At the LAK on r2SCAN geometries level, an O atom (bonded to 1 Ga and 3 Zn; 3.51 Å from the defect) at an O vacancy holding one H (charge -1; as H on metal; the missing O was bonded to 1 In, 1 Ga and 1 Zn; nearest metals Ga at 1.8 Å, Zn at 1.9 Å, In at 2.6 Å, Ga at 2.8 Å and Ga at 3.4 Å) in a-InGaZnO4 at a low density of 5.53 g/cm³ (remark: such values missed their lab check; a learned potential made the glass; metals trap two of the electrons, and in HSE06 such forms are almost never as stable as charge +1) shows a ¹⁷O quadrupole coupling C_Q (eQV_zz/h) of -4.10 MHz.